When Co3B (tricobalt boride) [P-3m1] is calculated with PET-OMat-S (machine-learned potential), the E_form is 0.04 eV/atom.
When ZrHfSiGe [Pmm2] is calculated with PET-MAD-S 1.6 (machine-learned potential), the E_form is -0.52 eV/atom.